formula  case  functional  Al-Sb distance (bond to the leaving group) [Å]  magnitude of the imaginary frequency [cm-1]
second transition state for Al–Sb bond cleavage in AlCl2(H2O)-SbH2 (AlSb cluster model) by H3PO4 in aqueous solution  3 further explicit waters, etchant at 1 mol/L, a path on which the metal first binds the new group; at this point: Al-Sb breaks and 2 H transfers  B3LYP-D4/C-PCM  2.804  1189
the second transition state in the aqueous cleavage of the Al-Sb bond of AlCl2(H2O)-SbH2 (a cluster model of AlSb) by OH⁻  3 further explicit waters, etchant at 1 mol/L, hydrolysis; at this point: H transfer  B3LYP-D4/C-PCM  4.449  1282